Calculated properties

According to DFT-PBE, orthorhombic Cu$_2$ZnSiS$_4$ has a net magnetic moment μ of 0.0 Bohr magnetons per atom. According to r2SCANh, 1:2 ordered perovskite Ba$_3$MgTa$_2$O$_9$ has a net magnetic moment μ of 0.0 Bohr magnetons per atom.